PET-OMat-S (machine-learned potential) run on rhombohedral Cl6CsInK2 [R3] finished: lowest optical phonon frequency at Γ (imaginary shown as negative) = 35.75 cm-1
rVV10 run on rhombohedral GeInSbTe4 [R3m], ε_biax = +2% in the (0001) plane (remark: doubtful: the gap is so narrow that the bands may be crossed or inverted) finished: computed minimum vertical band gap = 0.430 eV
DFT-HSE06 run on Bi2O2S [Pnnm], +1% uniaxial strain along [001] finished: d_max from S to its first coordination shell = 3.904 angstrom
MS1 run on cubic N2W [Fd-3m], biaxially strained by +3.6% in the (001) plane, cell otherwise fixed finished: computed E_gap = 0.6 eV
DFT-r2SCAN run on delta-Al3Pd2, biaxially strained by +2% in the (11-20) plane, cell otherwise fixed (remark: without LO-TO splitting) finished: highest phonon wavenumber at q = 0 (without LO–TO splitting) = 306 cm-1
DFT-PBEsol run on tetragonal ordered TiSi0.75Ge0.25S [I-42m] finished: volume per atom = 15 Å^3/atom
DFT-r2SCAN run on monoclinic AlAs3Ga4NP [Cm] finished: volume per atom = 20 Å^3/atom
DFT-HSE06 run on orthorhombic AlCr [Cmcm] (remark: doubtful: it relaxed to a cell whose proportions differ from the given one's by over 8%) finished: computed E_gap = 0.0 eV
DFT-HSE06 run on hexagonal MnPd5 [P-62m] (remark: not the ground state) finished: c13 = 116.0 GPa, c33 = 222.4 GPa, c44 = 43.75 GPa, highest spin moment of any atom = 4.505 μ_B, Poisson's ratio (Voigt–Reuss–Hill average) = 0.358, longitudinal sound speed in the polycrystalline material = 4.527 km s⁻¹
r²SCAN+D3(BJ) run on monoclinic F6KNa3Rb2 [C2] (remark: doubtful) finished: direction-averaged hole mass mh (harmonic mean) = 3.660 m0
DFT (LDA) run on hexagonal AgPt [P-6m2] finished: near-Fermi-level density of states (DOS, window half-width ≈ 0.2 eV) = 0.393 states/eV per atom, ⟨vF⟩ = 8.773 10⁵ m/s
DFT (LDA) run on GaAsSSe3 [P1] (remark: doubtful: it relaxed to a cell whose proportions differ from the given one's by over 8%) finished: average electron effective mass = 0.52 m0